Simulation summary

We ran BLYP on orthorhombic Co1 Ni1 Pt2 [Pmmm] (remark: doubtful: it includes the strain energy of another functional's geometry) and found that its formation energy is -0.01 eV/atom.

We ran r²SCAN+rVV10 on an atomically thin sheet of rhombohedral Pb1 Sb2 Te4 [R-3m] (1-layer) and found that its formation energy is -0.18 eV/atom.

We ran vdW-DF-cx on tetragonal Ga3 K1 Na1 [I4/mmm] and found that its formation energy is -0.16 eV/atom.

When monoclinic Cd1 O6 Si2 Zn1 [Cm] is calculated with MACE-MPA-0 (machine-learned potential), the formation energy is -2.08 eV/atom.